Task: estimate the ωB97M-V//ωB97X-D3(BJ) result for the gas-phase protolysis CoCp(CO)2 + HCOOH → Co(HCOO)(CO)2 + CpH (remark: this method missed its lab check on activation energies).
Answer: ΔH‡(298 K) relative to separated reactants on the singlet surface 146.9 kJ/mol

Task: estimate the r²SCAN+rVV10 result for rocksalt-structured GaN with 25% of its cation sites taken by Ca and 25% by Hf (no applied stress, one SQS realization with cell contents Ga24Ca12Hf12N48).
Answer: volume/cation 23.45 Å^3

Task: estimate the r²SCAN+rVV10 result for the reaction Hf(hfac)2* + 2 Cl* → Hf vacancy + HfCl2(hfac)2(g) at a top Hf atom (originally bonded to 4 O and 3 Cl) on Cl-terminated m-HfO2(-111) (9.2 Cl nm⁻²) (1.31 nm² supercell) (remark: not checked against measurements; includes the strain of a crowded layer; may include a rearrangement of the surface).
Answer: ΔE_des of the etch product 1.90 eV

Task: estimate the RPBE//rev-vdW-DF2 result for NH* + O* → OH* + N* on NiAl (110), mixed Al–Ni terminated surface.
Answer: barrier height from the separately adsorbed reactants 1.62 eV

Task: estimate the PBE0-D3(BJ)//ωB97X-D3(BJ) result for the reaction HCNH(g) + e⁻ → NH(g) + CH⁻(g) (parent molecule: iminomethyl radical) (remark: not checked against measurements).
Answer: 0 K thermochemical limit for the reaction 5.72 eV

Task: estimate the BEEF-vdW on rescaled rev-vdW-DF2 geometries result for Cl in place of one Co atom 4.1 Å below the Al/Co-terminated CoAl(110) surface (remark: the same calculation in rev-vdW-DF2 missed its lab check on pure metals).
Answer: substitutional defect formation energy E_f (Cl source: gaseous HCl − ½ H2, Co sink: ferromagnetic solid Co) 5.19 eV

Task: estimate the B2GP-PLYP-D3(BJ)//ωB97X-D3(BJ) result for the gas-phase dissociation AlBr3(PMe3) → AlBr2(PMe3) + Br (remark: not checked against measurements).
Answer: bond dissociation energy at 0 K 4.54 eV

Q: What does rev-vdW-DF2//r²SCAN+rVV10 give for the reaction BuSH → SBu* + H* (by S-H scission, opening one of the surface's Si-O bonds; BuSH = butanethiol) on α-cristobalite SiO2(101) with 4.9 NH2 per nm² (1.63 nm² cell) (remark: r2SCAN+rVV10 missed its lab check on barriers; the slab has a lower form; the surface is metastable, as it has a lower form)?
A: The activation barrier from the adsorbed state is 1.92 eV and the ETS − E(separated reactants) is 1.32 eV.

Task: estimate the DFT-HSE06 result for the W interstitial in 4H-carborundum (4H polytype, charge +3, spin 1/2, about Cs symmetry, nucleus: W with 6 C at 1.98 to 2.48 Å and 5 Si at 2.25 to 2.50 Å, part of the defect and with the most spin) (remark: transition-metal guests' couplings missed their lab check; much of the isotropic part may be the PAW potential's error; the PAW potential made test molecules' isotropic parts too large; the orbital term is left out, and may be large; the isotropic part lacks core polarization; in a test radical the isotropic part was over 25% off the all-electron value).
Answer: principal ¹⁸³W hyperfine coupling constant (smallest in magnitude) -62.5 MHz, ¹⁸³W hyperfine tensor principal value of intermediate magnitude -63.2 MHz and tungsten-183 hyperfine interaction tensor eigenvalue of greatest magnitude -113 MHz

Task: estimate the r²SCAN with semicore states result for an O atom (bonded to 1 In, 1 Ga and 2 Zn at 1.86 to 2.31 Å) in a-InGaZnO4 (cooling rate 270 K/ps) (non-defective cell, melt-quench realization 8) (remark: such values missed their lab check; a learned potential made the glass).
Answer: ¹⁷O quadrupole coupling constant (C_Q) -3.14 MHz

Q: What does ωB97M-V//ωB97X-D3(BJ) give for gaseous CHF2OCF2 (remark: not checked against measurements)?
A: The adiabatic ionization potential is 7.68 eV.

Task: estimate the transition-state theory on HSE06-D3(BJ)//r²SCAN+rVV10 result for the reaction Si-H* + HfCp2Me2 → Si-Hf(C5H5)2Me* + CH4 (HfCp2Me2 = bis(cyclopentadienyl)dimethylhafnium) on Si(100)-(2×1) with H-Si-Si-H surface dimers (one H per dimer atom) (1.18 nm² supercell, gas pressure 10 Pa) (remark: not checked against measurements).
Answer: Arrhenius activation energy for desorption of the gaseous product at 250 °C 0.11 eV and base-10 logarithm of the product desorption rate constant in s⁻¹ at 250 °C 11.5